DFT results

| crystal | system | theory | remark | result |
|---|---|---|---|---|
| polar orthorhombic (Pca21) HfO2 with Zr on 25% of the cation sites | relaxed lattice parameters and positions (zero stress), one Hf24Zr8O64 SQS, no configurational averaging | PBEsol | - | mean static permittivity (at fixed strain) 23.2; static permittivity along the long axis a (at fixed strain) 20.6; static permittivity along b (at fixed strain) 25.7; static permittivity along the polar axis c (at fixed strain) 23.4 |
| Pca21-phase HfO2 doped with 12.5% Y and 6.25% Ti (cation-site basis) and containing 3.12% compensating O vacancies (O-site basis) | relaxed lattice parameters and positions (zero stress), one Hf26Y4Ti2O62 SQS, no configurational averaging | r²SCAN+rVV10 | the polar phase is strongly distorted | mean static permittivity (at fixed strain) 23.0; static permittivity along the long axis a (at fixed strain) 19.8; static permittivity along b (at fixed strain) 23.7; static permittivity along the polar axis c (at fixed strain) 25.5 |
| polar orthorhombic (Pca21) Hf0.5Zr0.5O2 with Pb on 6.25% of the cation sites and compensating vacancies on 3.12% of the O sites | relaxed lattice parameters and positions (zero stress), one Hf15Zr15Pb2O62 SQS, no configurational averaging | PBEsol | - | mean static permittivity (at fixed strain) 25.2; static permittivity along the long axis a (at fixed strain) 23.0; static permittivity along b (at fixed strain) 26.0; static permittivity along the polar axis c (at fixed strain) 26.6 |
| polar orthorhombic (Pca21) Hf0.5Zr0.5O2 with Ca on 3.12% of the cation sites and compensating vacancies on 1.56% of the O sites | (111) growth plane, +1% biaxial strain, disorder represented by a single quasi-random Zr16Hf15CaO63 supercell | r2SCAN | not checked against measurements | mean static permittivity (at fixed strain) 24.9; static permittivity normal to the film (at fixed strain) 24.4; mean optical permittivity 4.81; static permittivity along the long axis a (at fixed strain) 21.2; static permittivity along b (at fixed strain) 26.6; static permittivity along the polar axis c (at fixed strain) 26.9 |
| polar orthorhombic (Pca21) Hf0.75Zr0.25O2 with Al on 12.5% of the cation sites and compensating vacancies on 3.12% of the O sites | relaxed lattice parameters and positions (zero stress), one Hf21Zr7Al4O62 SQS, no configurational averaging | LDA | - | mean static permittivity (at fixed strain) 24.1; static permittivity along the long axis a (at fixed strain) 19.3; static permittivity along b (at fixed strain) 24.6; static permittivity along the polar axis c (at fixed strain) 28.6 |
| polar orthorhombic (Pca21) ZrO2 with Ce on 12.5% of the cation sites | (111) growth plane, -2% biaxial strain, disorder represented by a single quasi-random Zr28Ce4O64 supercell | r²SCAN+rVV10 | not checked against measurements | mean static permittivity (at fixed strain) 27.6; static permittivity normal to the film (at fixed strain) 28.4; mean optical permittivity 5.31; static permittivity along the long axis a (at fixed strain) 22.4; static permittivity along b (at fixed strain) 27.4; static permittivity along the polar axis c (at fixed strain) 32.9 |
| rutile TiO2 | (111) film strained 50% of the way to the lattice of IrO2, space group C2/m, the ideal rutile cell's axes a ≤ b, single domain at 0 K and fixed strain | r²SCAN+rVV10 with PBEsol's Born charges and ε∞ | this method missed its lab check; its symmetry isn't settled; undoped rutile TiO2 comes out much too soft | mean static permittivity 254; static permittivity normal to the film 264; static permittivity along a 182; static permittivity along b 182; static permittivity along c 396 |
| rutile polymorph of TiO2 | (100) film strained 50% of the way to the lattice of SnO2, space group Pnn2, the ideal rutile cell's axes, single domain at 0 K and fixed strain | r²SCAN+rVV10 with PBEsol's Born charges and ε∞ | this method missed its lab check; the cell is polar, so this may be a frozen ferroelectric's response; undoped rutile TiO2 comes out much too soft | mean static permittivity 116; static permittivity normal to the film 110; static permittivity along a 110; static permittivity along b 154; static permittivity along c 84.6 |
| polar orthorhombic Hf0.5Zr0.5O2 (space group Pca2_1) with 6.25% of the cations replaced by Gd and 6.25% by Ta | relaxed lattice parameters and positions (zero stress), one Hf14Zr14Gd2Ta2O64 SQS, no configurational averaging | PBEsol | - | mean static permittivity (at fixed strain) 25.0; static permittivity along the long axis a (at fixed strain) 21.9; static permittivity along b (at fixed strain) 27.9; static permittivity along the polar axis c (at fixed strain) 25.3 |
| tetragonal P42/nmc ZrO2 containing 6.25 La atoms per 100 cation sites and 1.56 compensating vacancies per 100 O sites (dopants successively filling adjacent cation sheets normal to the polar phase's [010] direction) | Zr30La2O63 supercell, zero stress | r²SCAN+rVV10 | this method missed its lab check; the tetragonal cell is distorted, and is tetragonal only on average | mean static permittivity (at fixed strain) 41.7; lowest principal static permittivity (at fixed strain) 23.0; middle principal static permittivity (at fixed strain) 47.2; highest principal static permittivity (at fixed strain) 54.7 |
| polar orthorhombic (Pca21) HfO2 with Fe on 6.25% of the cation sites and compensating vacancies on 1.56% of the O sites | relaxed lattice parameters and positions (zero stress), one Hf30Fe2O63 SQS, no configurational averaging | r2SCAN | - | mean static permittivity (at fixed strain) 22.7; static permittivity along the long axis a (at fixed strain) 19.4; static permittivity along b (at fixed strain) 24.0; static permittivity along the polar axis c (at fixed strain) 24.6 |
| oxygen-deficient Mg-doped rutile TiO2 (1 Ti-site Mg and 1 O vacancy in 8 f.u.) | (101) layer lattice-matched by strain to RuO2, lowest in energy of the arrangements tried, space group P1, parent rutile cell axes, single domain under constant strain at 0 K | r²SCAN+rVV10 with PBEsol's Born charges and ε∞ | this method missed its lab check; for one orientation of the dopants; undoped rutile TiO2 comes out much too soft | mean static permittivity 68.3; static permittivity normal to the film 76.9; static permittivity along a 63.7; static permittivity along b 57.6; static permittivity along c 83.6 |
| P42/nmc ZrO2 containing 6.25 cation% Al, 3.12 cation% Ge and compensating vacancies on 1.56% of O sites | relaxed lattice parameters and positions (zero stress), one Zr29Al2GeO63 SQS, no configurational averaging | LDA | the same calculation in r2SCAN+rVV10 missed its lab check | mean static permittivity (at fixed strain) 34.6; lowest principal static permittivity (at fixed strain) 24.7; middle principal static permittivity (at fixed strain) 36.1; highest principal static permittivity (at fixed strain) 42.9 |
| Y,Ti-codoped m-Hf0.5Zr0.5O2 (P21/c), 12.5% Y and 6.25% Ti per cation site, compensating V_O on 3.12% of O sites | relaxed lattice parameters and positions (zero stress), one Hf13Zr13Y4Ti2O62 SQS, no configurational averaging | LDA | - | mean static permittivity (at fixed strain) 18.8; lowest principal static permittivity (at fixed strain) 15.4; middle principal static permittivity (at fixed strain) 19.5; highest principal static permittivity (at fixed strain) 21.4 |
| orthorhombic Pca2₁ ZrO2 | (101) film, ε_xx = ε_yy = 0% | LDA | not checked against measurements | mean static permittivity (at fixed strain) 24.5; static permittivity normal to the film (at fixed strain) 23.5; mean optical permittivity 5.50; static permittivity along the long axis a (at fixed strain) 21.3; static permittivity along b (at fixed strain) 26.8; static permittivity along the polar axis c (at fixed strain) 25.5 |
| antimony-doped tetragonal Hf0.5Zr0.5O2 (space group P42/nmc) with Sb on 12.5% of its cation sites and compensating vacancies on 3.12% of its O sites | relaxed lattice parameters and positions (zero stress), one Hf14Zr14Sb4O62 SQS, no configurational averaging | r²SCAN+rVV10 | this method missed its lab check; the tetragonal cell is distorted, and is tetragonal only on average | mean static permittivity (at fixed strain) 32.2; lowest principal static permittivity (at fixed strain) 23.4; middle principal static permittivity (at fixed strain) 34.0; highest principal static permittivity (at fixed strain) 39.1 |